Calculated properties

Crystal	Space group	System	measured	Method	Result
Cs<sub>2</sub>SnZn	Cmcm	-	-	r2SCAN	density 4.23 g cm⁻³; ΔE vs. competing phases -33 meV per atom; energy of cohesion 1.77 eV/atom
CrO<sub>7</sub>Ti<sub>2</sub>	P-1	-	-	r2SCAN+rVV10	formation energy -2.65 eV/atom
SeTe<sub>2</sub>	P6<sub>3</sub>mc	-	-	a photovoltaic cell's simulation (drift-diffusion, with HSE06's gap and AMSET on r2SCAN's bands)	laser power converter efficiency at a wavelength of 520 nm 2.6 %; FF under 520 nm laser irradiation 46 %; J<sub>sc</sub>/P<sub>in</sub> (520 nm laser) 419 mA/W; Voc (520 nm laser) 0.14 V
AlFeGa<sub>2</sub>	Pmn2<sub>1</sub>	-	-	r2SCAN	formation energy -0.15 eV/atom
In<sub>2</sub>O<sub>3</sub>Si	Cmc2<sub>1</sub>	-	-	r2SCAN	density 5.13 g cm⁻³; ΔE vs. competing phases 144 meV per atom; energy of cohesion 4.89 eV/atom
Ba<sub>10</sub>Ni<sub>5</sub>O<sub>17</sub>	Immm	(001)-oriented surface	-	r2SCAN	WF 2.41 eV
Cs<sub>4</sub>Ge<sub>8</sub>Sn	Cm	-	-	r2SCAN	V/N 38.2 Å3/atom
Mg<sub>12</sub>Ni<sub>3</sub>O<sub>16</sub>	I4/mmm	-	-	r2SCAN+U	density 4.11 g cm⁻³; ΔE vs. competing phases 19 meV per atom
Ge<sub>8</sub>Ru<sub>16</sub>Ti<sub>7</sub>V	Fm-3m	-	-	r2SCAN	V/N 13.7 Å3/atom
AlAs<sub>2</sub>GaSeZn	P3m1	-	-	HSE06	theoretical electronic band gap 1.84 eV
Nb2VO7	Pnna	-	-	r2SCAN+U+rVV10	V/N 11.3 Å3/atom
La<sub>3</sub>N<sub>8</sub>Ti<sub>4</sub>	I4/mmm	-	-	r2SCAN	G-modulus 75 GPa; elastic modulus 197 GPa
In<sub>2</sub>N<sub>3</sub>Sc<sub>2</sub>	P-3m1	-	-	r2SCAN	formation energy -1.20 eV/atom
Fe<sub>4</sub>Mo<sub>3</sub>O<sub>14</sub>	P4<sub>2</sub>/mcm	-	-	r2SCAN+U	formation energy -1.77 eV/atom
Nb5Co4Ge	C2/m	-	-	r2SCAN	formation energy -0.18 eV/atom
(001)-oriented LiSi2O3N surface	Pc	-	-	r2SCAN	γ<sub>surf</sub> 1.69 J m⁻²
Ag<sub>2</sub>AlPd	Pmma	-	-	r2SCAN	density 9.17 g cm⁻³; ΔE vs. competing phases 39 meV per atom; energy of cohesion 3.78 eV/atom; electronic density of states at the Fermi level N(E<sub>F</sub>) 0.31 per eV per atom
C<sub>2</sub>NbOs<sub>6</sub>Ta	P4/mmm	-	-	r2SCAN	V/N 13.4 Å3/atom
BiS<sub>2</sub> (bismuth disulfide)	C2/m	-	-	r2SCAN+rVV10	density 6.30 g cm⁻³; energy of cohesion 3.27 eV/atom
CaFO<sub>3</sub>V	Pcca	-	-	r2SCAN	V/N 12.3 Å3/atom
FeNdTe<sub>3</sub>	P-1	-	-	r2SCAN+rVV10	density 6.97 g cm⁻³; ΔE vs. competing phases 58 meV per atom; electronic density of states at the Fermi level N(E<sub>F</sub>) 0.27 per eV per atom
La<sub>2</sub>S<sub>4</sub>Zn	Pnma	-	-	r2SCAN+rVV10	density 4.61 g cm⁻³; energy of cohesion 5.22 eV/atom
Li2Ti2VN5	C2	-	-	r2SCAN	formation energy -1.34 eV/atom
ordered Sr<sub>0.4</sub>Ca<sub>0.6</sub>O	C2/m	-	-	r2SCAN	formation energy -3.09 eV/atom
Ba<sub>2</sub>Sb	I4/mmm	(103)-oriented surface	-	r2SCAN+rVV10	WF 1.84 eV
Mn<sub>7</sub>Nb<sub>2</sub>Ta<sub>4</sub>	R-3m	-	-	r2SCAN	density 10.98 g cm⁻³; ΔE vs. competing phases 31 meV per atom; energy of cohesion 5.24 eV/atom; electronic density of states at the Fermi level N(E<sub>F</sub>) 0.91 per eV per atom
CoGe<sub>2</sub>Ni<sub>3</sub>	P2<sub>1</sub>/m	-	-	r2SCAN	V/N 11.5 Å3/atom
Cd<sub>2</sub>O<sub>5</sub>Sc<sub>2</sub>	Amm2	-	-	r2SCAN	net magnetic moment μ 0.00 μB/atom
MgSe (magnesium selenide)	I4/mcm	-	MgSe (zinc blende, F-43m): band gap 4.05 eV (300 K)	r2SCAN	theoretical electronic band gap 2.71 eV
O<sub>5</sub>Si<sub>2</sub>Ti	P-1	-	-	r2SCAN	V/N 12.5 Å3/atom
MgHfMn2	Cm	-	-	r2SCAN	net magnetic moment μ 0.00 μB/atom
FeNb<sub>2</sub>	P4<sub>2</sub>/mnm	-	-	r2SCAN	G-modulus 68 GPa; elastic modulus 179 GPa